Crystal; System; Functional; Remark; Result
gas-phase dissociative electron attachment e⁻ + BH2(OEt) → BH(OEt)⁻ + H; -; CCSD(T)//ωB97X-D3(BJ); not checked against measurements; thermochemical threshold energy at 0 K 4.27 eV
the gas-phase dissociative electron attachment e⁻ + AcOH → CH3CO⁻ + OH; parent molecule: acetic acid; ωB97M-V//ωB97X-D3(BJ); not checked against measurements; thermochemical threshold energy at 0 K 4.26 eV
amorphous In-Ga-Zn oxide (In:Ga:Zn = 1:3:6); O atom (bonded to 2 Ga and 2 Zn at 1.87 to 2.13 Å), defect-free, quenched sample 1; r²SCAN; "such values missed their lab check; a learned potential made the glass"; "quadrupole coupling C_Q of ¹⁷O 4.20 MHz; field-gradient asymmetry η 0.32"
a-HfO2 functionalized with OH at 6.7 groups/nm²; N atom (bonded to 3 C, and to Hf of the surface) of intact adsorbed NEt3, surface coverage 0.84 nm⁻²; PBEsol ΔSCF on r2SCAN+rVV10 geometries; "not checked against measurements; one small patch, and a learned potential made the glass"; core-level N 1s binding-energy shift (relative to N bonded to 3 C in gaseous NEt3) -0.36 eV
wurtzite ZnO; F–N complex (F_O–N_O), q = 0, point group Cs; RPBE at r2SCAN's lattice; -; "mean distance from N to 4 Zn neighbours (for the defect's N, 72-site cell, one k-point) 1.906 Å; mean distance from F to 3 Zn neighbours (for the defect's F, 72-site cell, one k-point) 2.135 Å"
Si dangling bond back-bonded to two Si and one O near the HfO2/Si(001) interface; 0.6 Å into the Si from interface 2, the lower (001) face of Si against HfO2, total charge +1, reaction: Si-H + H in a bond of the channel → bare Si + H2; r²SCAN; "one path at one site in one model; the same calculation in HSE06 missed its lab check"; "forward barrier 1.05 eV; reverse barrier 0.68 eV; reaction energy (final less initial state) 0.37 eV"
amorphous In-Zn-O with In:Zn = 5:1; "O atom (neighbours In at 2.00 Å (which has 4 O), In at 2.03 Å (5 O), In at 2.19 Å (5 O); 3.04 Å from the defect) at an O vacancy (charge +2; the missing O was bonded to 1 In and 2 Zn; nearest metals In at 2.4 Å, Zn at 2.4 Å, Zn at 2.7 Å, In at 3.6 Å and In at 3.7 Å)"; r²SCAN; "such values missed their lab check; a learned potential made the glass"; "quadrupole coupling C_Q of ¹⁷O 5.84 MHz; field-gradient asymmetry η 0.52"
formation of the [SeO3(OH)]⁻ anion by H⁺ release from aqueous [SeO2(OH)2]; -; ωB97M-V/SMD//B3LYP-D4 with 12 explicit outer waters; "this method missed its lab check; the method's mean absolute error on like measurements is 1.6 log units; a structure keeps a stray imaginary mode; a species often fell apart among outer waters"; "pKa at 25 °C -3.1; standard Gibbs energy of reaction at 25 °C -17.5 kJ/mol"
beta-Si3N4; Sc-on-Si substitution (Sc_Si), spin magnetic moments of 1 and 0 μB in charge states 0 and -1, respectively; r²SCAN; -; "mass-weighted displacement ΔQ between the charge states (0/-1) 0.79 amu^½ Å; largest displacement of an atom between the charge states (0/-1) 0.08 Å"
BH2Cl adsorbed on Rh(111); -; rev-vdW-DF2; some starts fell apart, so it may be short-lived; "shortest bond from adsorbate B to surface Rh 2.11 Å; shortest bond from adsorbate H to surface Rh 1.70 Å; shortest bond from adsorbate Cl to surface Rh 2.63 Å; B-H bond length within the adsorbate 1.40 Å; B-Cl bond length within the adsorbate 1.83 Å"
InGaZnO4 (amorphous, quench rate = 270 K/ps); "Zn atom (neighbours O at 1.91, 1.99 and 2.03 Å; H at 1.69 Å; nearest metal In at 3.05 Å; 1.69 Å from the defect) at an O vacancy holding two H (charge +2; as one H on metal and a hydroxyl; the missing O was bonded to 1 In, 1 Ga and 2 Zn; nearest metals Ga at 1.8 Å, Zn at 2.1 Å, In at 2.3 Å, Zn at 2.5 Å and Zn at 3.3 Å)"; r²SCAN; "not checked against measurements; a learned potential made the glass; without the cell's charged background, about 0.2 eV higher per unit of positive charge; with the core hole its sign may differ"; "initial-state Zn 1s binding-energy shift (relative to its element's mean in the defect-free film) 0.66 eV; initial-state Zn 1s binding-energy shift (relative to the same atom without the defect) 0.33 eV"
antipolar Pbca Hf0.5Zr0.5O2 co-doped with 12.5% Al and 6.25% Ti on the cation sublattice and charge-compensated by 3.12% vacancies on the O sublattice; stress-free, Hf13Zr13Al4Ti2O62 SQS supercell, one configuration; HSE06 on r2SCAN+rVV10 geometries; not checked against measurements; calculated band gap (counting any defect levels) 4.43 eV